First-principles data

| Formula | Symmetry | System | Method | Remark | Result |
|---|---|---|---|---|---|
| polar orthorhombic HfO2 (space group 29) with cation-site Sc at 6.25% and compensating O vacancies on 1.56% of the O sublattice | - | Hf30Sc2O63 SQS (one configuration), (111) film strained biaxially by +1%, collective polarization reversal, anions crossing the cation planes, Pbcm-mediated | r2SCAN | not checked against measurements | barrier height for polarization switching 182.6 meV per formula unit; end-point energy difference of the switching path (final minus initial) at fixed dopant arrangement -1.0 meV per formula unit; c-axis spontaneous polarization, half the polarization change on switching 69.8 μC cm⁻² |
| O_i point defect near the interface of a-HfO2 on a-In3GaZn2O8 | - | 0.3 Å into the amorphous In3GaZn2O8 from interface 2, bonded to 1 Hf + 1 In + 1 O at charge 0, bonded to 2 Hf + 1 In at charge -2, Fermi level at the VBM of amorphous In3GaZn2O8, against O2 molecules | HISS | one site in one model; not converged with the cell's size; its depth differs with its charge; not checked against measurements | formation energy (q = -1) 4.21 eV |
| zinc blende ZnSe | - | H-on-Se substitution, q = +1, H displaced from the lattice site after relaxation | r2SCAN | - | off-center displacement of H 0.85 Å |
| F-terminated Si(100)-(2×1) (one F per dimer atom) | - | C atom (in CO2; bonded to 2 O, and to Si of the surface) of reacted CO2 (inserted into a surface Si-Si bond), adsorbate coverage of 0.85 per nm² | HSE06 ΔSCF on r2SCAN+rVV10 geometries | other products may be lower; less sure, as electrons probably drifted into a level that the hole pulls down | BE(C 1s) relative to E_vac of the surface prior to adsorption (single-line experimental calibration) 293.97 eV |
| H_i near SiO2 on polar-face 4H-SiC (model 3) | - | 5.0 Å into the amorphous SiO2 from interface 1, the Si face, (0001), of 4H-SiC against SiO2, bonded to 1 O at charge +1, bonded to 1 Si at charge -1, Fermi level at the VBM of 4H-SiC, against H2 molecules | HSE06 | one site in one model; not checked against measurements | formation energy (q = +1) -0.35 eV; formation energy (q = 0) 2.29 eV; formation energy (q = -1) 3.78 eV |
| O_i point defect near the interface of a-HfO2 on a-In2O3 | - | in amorphous In2O3, 2.3 Å away from interface 2, relaxed coordination 1 × In + 1 × O in charge state +2 and 3 × In in charge state -2 | HSE06 | one site in one model; the glass itself may hold the carrier; not converged with the cell's size; this method missed its lab check; includes rebonding | vertical trap level ET − EV(a-In2O3) for charge +1 → 0 3.03 eV; structural relaxation energy after vertical charging, q = +1 to q = 0 1.62 eV; configuration coordinate displacement ΔQ for the +1/0 transition 12.6 amu^½ Å |
| InGaZnO4 (amorphous, surface OH: 6.9 nm⁻²) | - | band of the bend of OH bonded to Ga and Mo (mixed with the Mo-Cl stretch of Cl bonded to Mo; the lower in wavenumber of 2 such; one mode per cell) at the reacting site after the step O-H* + MoO2Cl2 → O-MoO2Cl* + HCl, in-plane cell area of 1.2 nm² | r2SCAN+rVV10 | not checked against measurements; one small patch, and a learned potential made the glass; the product may have lower forms; less sure, as it couples to atoms that were held | surface-normal component of the infrared intensity per cell 0.7 km/mol |
| W at the Σ9 (114)[1-10] symmetric tilt grain boundary in fcc Ir | - | segregant areal density 0.8 nm^-2 | RPBE | the same calculation in r2SCAN missed its lab check; a lower structure may exist | segregation energy at the most stable site, relative to the most stable site in bulk Ir (negative = bound) -0.35 eV |
| gaseous Se(NEt2)(OH) | - | name: (diethylamido)(hydroxo)selenium | ωB97X-D3(BJ) | - | vibrational zero-point energy 4.208 eV |
| fluorinated monoclinic HfO2(-111), with 18.3 F per nm² | - | ligand transfer F* + Si(CH3)3(NMe2) → NMe2* + SiF(CH3)3, which hands NMe2 to a top Hf atom (originally bonded to 5 F and 3 O), 1.31 nm² cell | rev-vdW-DF2//r2SCAN+rVV10 | not checked against measurements; the starting site has a lower form; the surface is metastable, as it has a lower form | E_ads before reaction (negative = bound) -0.49 eV; ΔE (separated reactants → separated products) 0.11 eV; ΔE from separated reactants to adsorbed products, prior to desorption -0.31 eV; E_des of the gaseous product 0.42 eV; reaction energy ΔE = E(separated products) − E(separated reactants), lowest-energy surface structure found -0.07 eV |
| RhO(CH2CHCHCH2)(ads) on Rh(100) | - | - | rev-vdW-DF2 | - | net QTAIM charge on the adsorbate -0.69 e; adsorption-induced work function change at a coverage of one adsorbate per 1.16 nm² -0.64 eV; maximum harmonic vibrational wavenumber of the adsorbate 3017 cm⁻¹ |
| Cu | Fm-3m | Mn-P pair (Mn on Cu's site and P on Cu's site), 108-site supercell | PBEsol on rescaled r2SCAN geometries | the same calculation in r2SCAN missed its lab check on indium's pairs in Cu and Ag | binding energy (most stable structure identified, positive for attraction and negative for repulsion) 0.115 eV |
| Au(111) clean surface | - | reaction TiCl4 → TiCl3* + Cl* (dissociative adsorption), A = 1.16 nm² per surface cell | rev-vdW-DF2//r2SCAN+rVV10 | r2SCAN+rVV10 missed its lab check on barriers | Ea from the adsorbed state 0.70 eV; energy of the transition state above the separated reactants 0.23 eV; activation energy of the reverse reaction 0.13 eV; energetic span of the reaction path (largest rise from any state to a later one) 0.70 eV |
| bare Ta(110) surface | - | ordered monolayer of the phosphonic acid C11H25O4P (R-PO(OH)2 → RPO3H* + ½ H2, R = 11-hydroxyundecyl), coverage 4.35 molecules nm⁻², 1 per surface cell | rev-vdW-DF2 | not checked against measurements | average reaction energy per adsorbate (uncoated surface and gas as reference, negative = favourable) -3.98 eV; energy change per unit area on reaction of the gas with the uncoated surface (negative if energy is released) -17.3 eV/nm²; Φ_bare 4.98 eV |
| Ge(100)-(2×1), with one SH and one H on each dimer, and every SH on the same side of the row | - | surface S atom (bonded to Ge, and to Zn of the adsorbate; 0.1 Å below the adsorbate-free surface's top heavy atom) beside the adsorbed product of the step S-H* + ZnEt2 → S-ZnEt* + C2H6, coverage 0.78 per nm² | HSE06 ΔSCF on r2SCAN+rVV10 geometries | its lab check passed, but had no case like this; the product may have lower forms | BE(S 2p3/2) relative to E_vac of the surface prior to adsorption (single-line experimental calibration) 166.02 eV |
| amorphous gallium zinc oxide with an atomic Ga:Zn ratio of 1:1 | - | O atom (bonded to 2 Ga and 1 Zn; 2.98 Å from the defect) at an O vacancy holding two H (charge +2; as one H on metal and a hydroxyl; the missing O was bonded to 1 Ga and 2 Zn; nearest metals Ga at 1.7 Å, Zn at 2.1 Å, Zn at 2.1 Å, Zn at 2.9 Å and Zn at 3.8 Å) | HSE06 on r2SCAN geometries | such values missed their lab check; a learned potential made the glass | nuclear quadrupole coupling constant C_Q of ¹⁷O 4.89 MHz |
| amorphous indium zinc oxide with an atomic In:Zn ratio of 1:1 | - | O atom (bonded to 3 In at 2.02 to 2.32 Å), quenched, defect-free, sample ID 5 | HSE06 on r2SCAN geometries | such values missed their lab check; a learned potential made the glass | nuclear quadrupole coupling constant C_Q of ¹⁷O 6.34 MHz |
| Si–Si scission by aqueous HF/H3O⁺ in Si(SiH3)3-SiH3 (Si cluster model) | - | 3 additional explicit water molecules, 1 M preassociated etchant, direct pathway without adduct formation | r2SCAN-D4/SMD//B3LYP-D4 | this method missed its lab check | maximum Gibbs energy rise from the reactants or any minimum to a later transition state at 25 °C 176.4 kJ/mol; log10 of the per-bond transition state theory rate in s⁻¹ at 25 °C with 1 M preformed etchant complex -18.1 |
| amorphous InGaZnO_x (In/Ga/Zn molar ratio 3/1/1) | - | O atom (bonded to 2 In and 1 Ga; 3.59 Å from the defect) at interstitial H (charge -1; as H on metal; nearest metals In at 1.9 Å, In at 2.2 Å, Ga at 2.8 Å, Zn at 2.9 Å and In at 2.9 Å) | r2SCAN | such values missed their lab check; a learned potential made the glass; usually not the lowest form at this charge | nuclear quadrupole coupling constant C_Q of ¹⁷O 5.11 MHz; asymmetry parameter η of the electric field gradient tensor 0.30 |
| Mo(NH3)(PF3)4* dissociation to Mo(PF3)4* + NH3* on β-Mo2N(001) (Mo/N termination) | - | - | RPBE//rev-vdW-DF2 | this method puts whole depositions too far uphill; the program warned about an electronic state | ΔE_rxn (species adsorbed separately) -1.46 eV |
| 4H-SiC | P6_3mc | Si–O defect pair (Si_C–O_i), 4H polytype, charge 0, on the C site with 4 Si at 1.89 Å, atom: O with 2 Si at 1.59 to 1.61 Å, part of the defect | r2SCAN ΔSCF | such values missed their lab check | ΔEB(O 1s) relative to O_C (q = +2) -3.26 eV; O 1s BE shift due to initial-state effects, relative to the O-on-C defect at q = +2 -4.06 eV; core-hole screening contribution to the O 1s binding-energy shift with respect to substitutional O_C with charge +2 0.80 eV |
| nitrogen vacancy (V_N) in the vicinity of the HfO2/GaN(0001) interface | - | 1.5 Å deep in GaN from interface 1, the Ga-polar (0001) face of GaN in contact with HfO2, 4-fold Ga coordinated | r2SCAN | one site in one model; a metastable level in HSE06; the same calculation in HSE06 missed its lab check | 0/-1 trap level above the GaN valence band edge 2.07 eV |
| amorphous indium zinc oxide with an atomic In:Zn ratio of 5:1 | - | O atom (neighbours Zn at 2.00 Å (which has 4 O), In at 2.14 Å (5 O), In at 2.19 Å (5 O), In at 2.23 Å (7 O)), melt-quench model no. 3, without defects, 1 eV smearing, energy calibration from the experimental ZnO peak position | r2SCAN with a full core hole | not checked against measurements; a learned potential made the glass | σ_peak (O K-edge absorption, 1st of 4 peaks) 1.08 Mb; cross section at the 2nd of 4 maxima in the O K-edge NEXAFS 0.69 Mb; absolute height of the 3rd of 4 oxygen K-edge absorption peaks 0.82 Mb; σ_peak (O K-edge, peak 4 of 4) 0.42 Mb |
| gaseous SeCl(OtBu)⁺ | - | doublet, cation of: (tert-butoxo)chloroselenium | ωB97X-D3(BJ) | the ion is at best metastable | r(Se-Cl) 2.090 Å; r(Se-O) 1.668 Å; Cl–Se–O interatomic angle 108 ° |
| EtOH adsorbed on amorphous Ta2O5 with 4.7 OH per nm² | - | coverage 0.79 × 10¹⁴ cm⁻², molecular state | r2SCAN+rVV10 | one small patch, and a learned potential made the glass; the surface is metastable, as it has a lower form | net atoms-in-molecules (Bader) charge on the adsorbate 0.08 e; change in vacuum level on adsorption -0.09 eV |
| NH3-mediated hydrolytic cleavage of the Si–Si bond of the silicon model cluster SiH2F-SiH3 in water | - | 3 additional explicit water molecules, 1 M etchant, associative mechanism | PBE0-D3(BJ)/SMD//B3LYP-D4 | this method missed its lab check; in ωB97M-V/SMD it lies below a neighboring minimum, so is no barrier from that side | ΔG‡ for H transfer via TS3 measured from the separated reactants at 25 °C 24.1 kJ/mol |
| splitting of Si(OH)3–CH3 (a cluster mimicking low-k organosilica) at the Si–C bond by HF under aqueous conditions | - | 2 further explicit waters, etchant at 1 mol/L, a second alternative to the lowest path found, dissociative path | LC-ωPBE-D3(BJ)/SMD//B3LYP-D4 | this method missed its lab check; rough, as a constrained structure stands in for a saddle | maximum Gibbs energy rise from the reactants or any minimum to a later transition state at 25 °C 187.3 kJ/mol |
| reaction Hf(MeCp)(NH)* + H* → Hf(NH)* + MeCpH* on Hf/N-terminated HfN(100) | - | MeCpH: 1-methylcyclopentadiene | RPBE//rev-vdW-DF2 | the saddle is only one stage's, and another may be higher; a lower path, on which other bonds change too, may exist; DFT didn't follow the whole path | Ea relative to separately adsorbed reactants 2.65 eV |
| NbAs (niobium arsenide) | I4_1md | suspended (112)-oriented film, 0.68 nm in thickness,, 6 atomic layers thick, inequivalent surfaces, Nb-terminated top covered by an ordered oxygen overlayer at 3.2 atoms nm⁻² | RPBE on rescaled r2SCAN geometries | functionals differ widely on its moments; another spin state competes | maximum atomic magnetic moment 0.17 μ_B; minimum local magnetic moment (negative if antiparallel to the largest) -0.01 μ_B; sum of local magnetic moments per 13-atom cell 0.34 μ_B |
| Si3H8* → SiH3SiHSiH3* + H* on Co/Si-terminated CoSi(100) with 2.6 acac per nm² | - | 1.56 nm² cell, acac: acetylacetonate | harmonic transition-state theory on r2SCAN+rVV10//rev-vdW-DF2 | the same calculation in rev-vdW-DF2 missed its lab check on clean surfaces' barriers; the slab's lower magnetic state isn't used | log10 of the reverse rate coefficient in s⁻¹ per surface site at 300 °C, for unit coverages of the reacting species 11.0; base-10 logarithm of the reaction probability per incident gas molecule at 300 °C, if not blocked by the layer 0.0 |
| pristine (-111) facet of m-ZrO2 | - | O atom (bonded to N, and to Zr of the surface) of intact adsorbed N2O, adsorbate coverage of 0.75 per nm² | PBEsol ΔSCF on r2SCAN+rVV10 geometries | not checked against measurements; less sure, as electrons probably drifted into a level that the hole pulls down | EB(O 1s) − EB(O 1s, O bonded to N in N2O gas) -0.93 eV |
| amorphous Ga-Zn oxide (Ga:Zn = 1:5) | - | Ga atom (bonded to 4 O; 3.52 Å from the defect) at interstitial H (charge -1; as a hydroxyl; nearest metals Zn at 2.3 Å, Zn at 2.5 Å, Zn at 2.8 Å, Zn at 3.0 Å and Zn at 3.4 Å) | LAK on r2SCAN geometries | such values missed their lab check; a learned potential made the glass; metals trap two of the electrons, and in HSE06 such forms are almost never as stable as charge +1; includes a lasting rearrangement of the glass | quadrupole interaction constant C_Q of the ⁷¹Ga nucleus 14.2 MHz |